Simulation summary

Task: estimate the r2SCAN meta-GGA result for hexagonal close-packed Ru(0001) with one H adsorbate per cell (slab cell with in-plane area A = 101 Å^2) (remark: not checked against measurements).
Answer: fraction of reflected electrons with conserved in-plane wavevector 0.92 and interband reflection fraction for electrons 0.16

Task: estimate the r2SCAN meta-GGA result for fcc Ir(100) after random deposition of 4.2 O atoms per nm² and a subsequent anneal (sample-averaged (N = 2), 118 Å² surface area per cell) (remark: not checked against measurements).
Answer: fraction of reflected electrons with conserved in-plane wavevector 0.43 and interband reflection fraction for electrons 0.38